Calculated properties

compound & space group & system & theory & remark & result \\
\hline
SmFe4Al8 & I4/mmm & - & r2SCAN & - & electric field gradient (EFG) Vzz at iron nuclei -2.37 ×10²¹ V/m²; η of the EFG at Fe 0.27 \\
AgZr4S8 & R-3m & - & r2SCAN & - & Ag 4d orbital occupancy per atom 9.9; mean energy of the filled silver 4d states measured from the Fermi level -4.12 eV; Zr 4d orbital occupancy per atom 2.6; S 3p orbital occupancy per atom 4.6; mean energy of the filled sulfur 3p states measured from the Fermi level -3.90 eV \\
GeN2Br2 & C2/m & - & HSE06 & - & calculated lowest direct bandgap 3.59 eV; calculated band gap with SOC 3.13 eV \\
Ba4Mo3O10 & C2/m & - & r2SCAN+U & metallic, and in good metals electrons carry most of the heat & B/G ratio 2.01; longitudinal wave speed cL 6.01 km s⁻¹; transverse sound velocity 3.28 km s⁻¹; average speed of sound 3.66 km s⁻¹; Debye temp. 447 K; minimum phonon thermal conductivity 1.2 W/m·K \\
Y2ZnTe4 & Pnma & - & r2SCAN+rVV10 & - & effective mass of electrons 0.47 mₑ \\
La6Mg2Ag & C2/m & - & r2SCAN & - & cell volume per atom 32.6 Å^3/atom \\
SrAgBiCl6 & P-31c & - & r2SCAN+rVV10 & - & centre of gravity of the occupied Cl 3p states with respect to the top of the valence band -2.36 eV \\
Fe6NiGaN2 & Fm-3m & - & r2SCAN & - & bulk modulus under hydrostatic loading 183 GPa \\
TaIrB3 & Cmcm & Ir-193 Mossbauer data & r2SCAN & - & Ir isomer shift relative to Ir metal -1.07 mm/s \\
ScZrSnC & P-3m1 & - & r2SCAN & - & Sc 3d orbital occupancy per atom 1.8; mean energy of the filled scandium 3d states measured from the Fermi level -2.35 eV; Zr 4d orbital occupancy per atom 2.9; Sn 5s orbital occupancy per atom 1.5; mean energy of the filled tin 5s states measured from the Fermi level -7.41 eV; Sn 5p orbital occupancy per atom 2.8 \\
SrAg3Ga9 & C2/m & - & r2SCAN & - & L* value 90; a* 0.00; color parameter b* 1; C* value in CIELAB color space 1 \\
Yb2Zn17 & R-3m & - & r2SCAN & - & bare conduction-electron plasma energy Ep 3.95 eV; position of the lowest plasmon resonance 12.28 eV; plasmonic quality factor −ε1/ε2 at 633 nm 0.20; solar absorptance of an opaque sample 30 %; T_vis of a 10 nm film 15 %; width of the energy range where the principal components of Re ε differ in sign 0.00 eV \\